Calculated properties

- adsorbed H2Se on clean anatase-TiO2(101), molecular adsorption, coverage 0.86 nm⁻²: r2SCAN+rVV10 surface distortion energy 0.11 eV, adsorbate distortion energy 0.00 eV, interaction energy between the distorted adsorbate and distorted surface -0.82 eV, E_ads,nl (nonlocal dispersion part of the adsorption energy) -0.19 eV, ΔE_ZPE on adsorption 0.07 eV, harmonic wavenumber of the highest-frequency adsorbate mode 2418 1/cm
- H2 on hydroxylated monoclinic HfO2(-111) with 2.3 terminal and 2.3 bridging OH per nm², molecular adsorption, coverage 0.76 nm⁻²: r2SCAN+rVV10 surface distortion energy 0.01 eV, adsorbate distortion energy 0.00 eV, interaction energy between the distorted adsorbate and distorted surface -0.21 eV, E_ads,nl (nonlocal dispersion part of the adsorption energy) -0.06 eV, ΔE_ZPE on adsorption 0.10 eV, harmonic wavenumber of the highest-frequency adsorbate mode 4243 1/cm
- Co(CO)3(NO) on clean Rh(111), molecular adsorption, coverage 1.01 nm⁻²: r2SCAN+rVV10 (remark: at best metastable, as a reacted form is lower in r2SCAN+rVV10) surface distortion energy 0.41 eV, adsorbate distortion energy 2.76 eV, interaction energy between the distorted adsorbate and distorted surface -6.83 eV, E_ads,nl (nonlocal dispersion part of the adsorption energy) -0.69 eV
- adsorbed Si2Cl6 on hydroxylated alpha-Al2O3(0001), 15.3 bridging OH/nm², molecular adsorption, coverage 0.73 nm⁻²: r2SCAN+rVV10 (remark: partly dissociated, with a bond stretched by over 18%; a bond of the surface opens) surface distortion energy 4.04 eV, adsorbate distortion energy 4.16 eV, interaction energy between the distorted adsorbate and distorted surface -9.13 eV, E_ads,nl (nonlocal dispersion part of the adsorption energy) -0.65 eV
- ZrCl4 adsorbed on bare Si(100), with buckled dimers (p(2×2)), coverage 0.85 per nm², intact: r2SCAN+rVV10 (remark: partly dissociated, with a bond stretched by over 18%; at best metastable, as a reacted form is lower in r2SCAN+rVV10) surface distortion energy 0.93 eV, adsorbate distortion energy 3.86 eV, interaction energy between the distorted adsorbate and distorted surface -6.61 eV, E_ads,nl (nonlocal dispersion part of the adsorption energy) -0.40 eV, ΔE_ZPE on adsorption 0.02 eV, harmonic wavenumber of the highest-frequency adsorbate mode 447 1/cm
- adsorbed Si2Cl6 on clean TiN(100), molecular adsorption, coverage 0.86 nm⁻²: r2SCAN+rVV10 (remark: partly dissociated, with a bond stretched by over 18%) surface distortion energy 1.28 eV, adsorbate distortion energy 6.00 eV, interaction energy between the distorted adsorbate and distorted surface -10.31 eV, E_ads,nl (nonlocal dispersion part of the adsorption energy) -0.95 eV
- EtI adsorbed on diamond(100)-(2×1), with one H on each dimer atom, molecular adsorption, coverage 0.99 nm⁻²: r2SCAN+rVV10 surface distortion energy 0.00 eV, adsorbate distortion energy 0.00 eV, interaction energy between the distorted adsorbate and distorted surface -0.37 eV, E_ads,nl (nonlocal dispersion part of the adsorption energy) -0.27 eV
- clean beta-phase Ga2O3(010) substrate after SiH4 adsorption, molecular adsorption, coverage 0.73 nm⁻²: r2SCAN+rVV10 (remark: partly dissociated, with a bond stretched by over 18%; the surface is metastable, as it has a lower form; at best metastable, as a reacted form is lower in r2SCAN+rVV10) surface distortion energy 1.52 eV, adsorbate distortion energy 2.87 eV, interaction energy between the distorted adsorbate and distorted surface -5.93 eV, E_ads,nl (nonlocal dispersion part of the adsorption energy) -0.24 eV, ΔE_ZPE on adsorption 0.09 eV, harmonic wavenumber of the highest-frequency adsorbate mode 2127 1/cm
- CH4 on the hydroxylated (-111) facet of monoclinic-phase ZrO2 bearing 4.5 bridging OH nm⁻², molecular adsorption, coverage 0.75 nm⁻²: r2SCAN+rVV10 surface distortion energy 0.01 eV, adsorbate distortion energy 0.01 eV, interaction energy between the distorted adsorbate and distorted surface -0.30 eV, E_ads,nl (nonlocal dispersion part of the adsorption energy) -0.14 eV, ΔE_ZPE on adsorption 0.04 eV, harmonic wavenumber of the highest-frequency adsorbate mode 3147 1/cm
- SiCl2 on clean W(110), molecular adsorption, coverage 0.88 nm⁻²: r2SCAN+rVV10 (remark: at best metastable, as a reacted form is lower in r2SCAN+rVV10) surface distortion energy 0.15 eV, adsorbate distortion energy 0.19 eV, interaction energy between the distorted adsorbate and distorted surface -3.91 eV, E_ads,nl (nonlocal dispersion part of the adsorption energy) -0.46 eV, ΔE_ZPE on adsorption 0.04 eV, harmonic wavenumber of the highest-frequency adsorbate mode 445 1/cm
- BCl3 on Ru(0001) with one hcp-hollow O per four surface Ru atoms in a (2×2) arrangement, molecular adsorption, coverage 0.99 nm⁻²: r2SCAN+rVV10 (remark: at best metastable, as a reacted form is lower in r2SCAN+rVV10) surface distortion energy 0.21 eV, adsorbate distortion energy 2.08 eV, interaction energy between the distorted adsorbate and distorted surface -3.38 eV, E_ads,nl (nonlocal dispersion part of the adsorption energy) -0.59 eV, ΔE_ZPE on adsorption -0.01 eV, harmonic wavenumber of the highest-frequency adsorbate mode 759 1/cm
- SiH2(NMe2)2 adsorbed on α-cristobalite SiO2(101) with 4.9 single silanols per nm², coverage 0.61 per nm², intact: r2SCAN+rVV10 surface distortion energy 0.22 eV, adsorbate distortion energy 0.07 eV, interaction energy between the distorted adsorbate and distorted surface -1.22 eV, E_ads,nl (nonlocal dispersion part of the adsorption energy) -0.35 eV